First-principles data

- Ba3In2O4S2 (I4/mmm), neutral O vacancy, 33-atom cell, from the pure elements: HSE (remark: doubtful: it includes the strain energy of another functional's geometry) defect formation energy 3.0 eV
- ScHf₂Zn₉ (C2/m), (100) slab, 4.2 Å thick film: r2SCAN+SOC (remark: doubtful: it includes the strain energy of another functional's geometry) γ_surf 1.6 J/m^2
- KAuC₂ (P4/mmm), (110) slab, 14.9 Å thick film: optB88-vdW (remark: doubtful: it includes the strain energy of another functional's geometry) γ_surf 0.3 J/m^2
- MgCd₂Hf₃N₆ (P31m): HSE theoretical density 9.101 g cm⁻³, ⟨dNN⟩ 2.121 Å, a-axis lattice constant 5.710 Å, c-axis length 5.612 Å, average nearest-neighbor distance around Mg (CN = 4) 2.133 Å, average nearest-neighbor distance around Cd (CN = 4) 2.273 Å
- Ca₂SnO₄ (Pbam): HSE calculated direct band gap 4.608 eV [expt.: band gap = 5.05 eV]
- RbAgH₂Br₄ (I222), (010) slab, 4.0 Å thick film: r2SCAN+D3(BJ)-ATM E_vac − E_VBM 6.3 eV
- Ca₂Ni₃ZnSi₄ (C222), Pt at the Ni position (4-fold site), 1-in-9 replacement: GGA-PBEsol N(E) within ~0.4 eV of EF 0.427 states/eV per atom
- ZrS₂ (P6₃mc), Cl at the S position (site 1 of 2), 1-in-16 replacement: PET-OMat-S+D3(BJ) (machine-learned potential) energy of substitution -0.6 eV
- Co₅Cu₇ (Cmmm): GGA-PBEsol calculated bandgap energy 0.0 eV
- Ga₅AlP₅As (P3m1), Sn at the P position (site 1 of 5), 1-in-15 replacement: PET-OMAD-S (machine-learned potential) energy of substitution 1.9 eV
- Y5AgIn4 (P4/mmm), (110) surface, 10.0 Å film: GGA-PBEsol N(E) within ~0.2 eV of EF 0.803 states/eV per atom
- PdAuIn₂ (P-3m1), (10-10) slab, 3.6 Å thick film: HSE (remark: doubtful) work function 4.0 eV
- Ca₃Al₂P₄ (C2/c), Pb at the Al position, 1-in-8 replacement: r²SCAN cell spin magnetic moment 1 μ_B, largest local spin magnetic moment μ_spin 0.124 μ_B
- ordered Cs₂Rb₂Zn₀.₅Hg₀.₅Bi₂ (C2/m): GGA-PBEsol electron band mass 0.22 m_0
- Pd₅Cu₂Sb (I4/mmm), (100) slab, 10.1 Å thick film: GGA-PBEsol work function 4.8 eV
- Ti5Se4 (I4/m), N substituting for Se, 1 in 12: r²SCAN a-axis lattice constant 9.707 Å, c-axis length 3.434 Å, avg. dopant–NN distance (6 neighbors) 2.270 Å, relative change in volume per atom -1.228 %
- Hf₆CuTe₂ (P-62m), (10-10) slab, 6.5 Å thick film: GGA-PBEsol calculated bandgap energy 0.0 eV
- Co3Si (Cmcm), (001) surface, 7.3 Å film: GGA-PBEsol total magnetic moment per atom 0.8 μ_B/atom
- Sc₃ZnAl₂ (P4/mmm): r²SCAN N(E) within ~0.2 eV of EF 0.469 states/eV per atom
- Ta₅W₄Pt (P4/mmm): SG4 calculated bandgap energy 0.0 eV
- pilsenite (Bi4Te3) (R-3m), Ag substituting for Bi (6-fold site), 1 in 16: SOGGA energy of substitution 0.8 eV
- ordered Hf₀.₅Zr₀.₅PdCuAl (P-4m2), neutral Al on the Cu site, simulation box of 32 atoms: r²SCAN N(E) within ~0.4 eV of EF 0.306 states/eV per atom
- FeCoAs₄ (P2/m): GGA-PBEsol a-axis lattice constant 5.177 Å, b-axis length 2.922 Å, c-axis length 5.874 Å
- HfSeTe (C2/m), neutral native Hf interstitial, simulation box of 36 atoms: rVV10 N(E) within ~0.4 eV of EF 0.353 states/eV per atom
- Co₂Ni (I4₁/amd), (001) slab, 10.3 Å thick film: MEAM (force field) γ_surf 2.0 J/m^2
- Ta2WTiC4 (Cmmm), neutral C vacancy (next to 2 Ta, 2 Ti and 2 W), 32-atom cell, from the pure elements: r²SCAN defect formation energy 0.1 eV
- Rb2InGaAs2O (Cm): MACE-MPA-0+D3(BJ) (machine-learned potential) formation energy -0.8 eV atom⁻¹
- Mn₂Pt₅Zn (Pbam), (100) slab, 8.1 Å thick film: HSE total magnetic moment per atom 1.2 μ_B/atom
- ZrCuAl (P-62m), (10-10) surface, 22.7 Å film: GGA-PBEsol N(E) within ~0.2 eV of EF 0.642 states/eV per atom
- Ca₃Ga₄Al₂ (C2/m), neutral O interstitial defect, pure-element reservoirs, 27-atom supercell: LDA (remark: doubtful: it includes the strain energy of another functional's geometry) defect formation energy -4.7 eV
- Ba₆ZrO₈ (Fm-3m): GGA-PBEsol isotropic aggregate VP 4.912 km s⁻¹, polycrystalline transverse sound velocity 2.712 km s⁻¹, ΘD (elastic) 330.1 K
- MgZrPdCu (F-43m), neutral Mg on the Pd site, simulation box of 32 atoms: LDA N(E) within ~0.4 eV of EF 0.641 states/eV per atom